rev-vdW-DF2 run on CH₃CO* → CH₃* + CO* on Ir(100) (remark: not checked against measurements) finished: reaction energy (each species adsorbed separately) = -0.41 eV